| Formula | Case | Theory | Remark | Polar displacement in the middle of the film as a fraction of the bulk value, along the bulk displacement direction [%] | in-plane polar displacement of cations relative to anions at the film centre (magnitude) [Å] | Cation off-centering with respect to the anion sublattice in the middle of the film, toward the positive face [Å] |
|---|---|---|---|---|---|---|
| free-standing HfO2 slab (parent phase: polar orthorhombic Pca21, orientation: (111), cation layers: 2) | c as polar axis, F⁻ bound to the positive polar surface and F on O sites of the negative one, areal density 1 per 45 Å² each | r2SCAN+rVV10 | not checked against measurements | 87 | 0.190 | 0.170 |
| free-standing ZrO2 slab (parent phase: polar orthorhombic Pca21, orientation: (001), cation layers: 6) | polar direction [001], 1×2 periodicity, adsorbed F⁻ (positive face) and F substituting for lattice O (negative face), each at 3 per 53 Å² cell | r2SCAN+rVV10 | not checked against measurements | 165 | 0.041 | 0.475 |
| free-standing Hf0.5Zr0.5O2 slab (parent phase: polar orthorhombic Pca21, orientation: (100), cation layers: 6) | polar axis along c, alternating Hf and Zr planes, 2 NH3 adsorbed per 26 Å² surface cell on each side | r2SCAN+rVV10 | not checked against measurements | 91 | 0.263 | 0.008 |